Calculated properties

When Ag3C4CuN4O4 (P-1) is calculated with rev-vdW-DF2 (remark: doubtful), the lattice constant b is 6.890 Å and the lattice constant c is 6.937 Å.
We ran r²SCAN on a Re substitutional on vanadium in orthorhombic O5V2 (Pmmn) (on 1 of 8 sublattice sites) (remark: doubtful) and found that its lattice constant b is 11.65 Å, its lattice constant c is 4.196 Å and its mean distance from the doped site to its 5 nearest neighbours is 1.844 Å.